Simulation summary

We ran r²SCAN+U on BaCo4InO7 [P1] and found that its magnetic moment is 0.00 μB/atom.
When Rb5ThO5 [C2/m] is calculated with r²SCAN, the magnetic moment is 0.09 μB/atom.
When tetragonal ScTi3Cu2 [P4mm] is calculated with r²SCAN, the magnetic moment is 0.00 μB/atom.
We ran r²SCAN on La4NiAg [P21/m] and found that its magnetic moment is 0.00 μB/atom.